First-principles data

When Mg4SiGeO8 (F-43m) is calculated with r2SCAN, the harmonic mean of the directional hole effective masses is 2.158 m_e.

When GaAlSb2 (Pmc21) is calculated with LDA, the harmonic mean of the directional hole effective masses is 0.133 m_e.

When Rb4OSe (P4/mmm) is calculated with r2SCAN+D4 (remark: doubtful), the harmonic mean of the directional hole effective masses is 3.656 m_e.

When LaSH (P-6m2) is calculated with PBEsol, the harmonic mean of the directional hole effective masses is 0.403 m_e, the polycrystalline shear modulus in the Voigt-Reuss-Hill approximation is 54.44 GPa, the E_VRH is 135.0 GPa, the elastic modulus C11 is 171.4 GPa and the elastic modulus C12 is 61.66 GPa.

We ran r2SCAN on AuBiO4 (I-4) (remark: doubtful) and found that its harmonic mean of the directional hole effective masses is 2.029 m_e.

When Li2H6S3O (Cm) is calculated with rVV10 (remark: doubtful), the harmonic mean of the directional hole effective masses is 2.167 m_e.

We ran r2SCAN on indium arsenate (Cmmm) and found that its harmonic mean of the directional hole effective masses is 1.514 m_e, its polycrystalline shear modulus in the Voigt-Reuss-Hill approximation is 90.60 GPa, its E_VRH is 236.1 GPa, its VRH Poisson's ratio is 0.303 and its v_L (polycrystal) is 7.097 km/s.

We ran r2SCAN on Na2TlPO4 (Imm2) and found that its harmonic mean of the directional hole effective masses is 1.086 m_e.

When CaZn3O4 (P-4m2) is calculated with TASK, the harmonic mean of the directional hole effective masses is 2.003 m_e.

We ran PBEsol on CdSiTeO6 (P312) (remark: doubtful) and found that its harmonic mean of the directional hole effective masses is 1.165 m_e.

We ran r2SCAN on La3BiSe3 (C2/m) and found that its harmonic mean of the directional hole effective masses is 0.414 m_e.

When AuGaS2 (P42/m) is calculated with PBEsol, the harmonic mean of the directional hole effective masses is 0.881 m_e, the polycrystalline shear modulus in the Voigt-Reuss-Hill approximation is 5.73 GPa, the E_VRH is 14.08 GPa, the elastic modulus C11 is 12.74 GPa and the elastic modulus C12 is -2.27 GPa.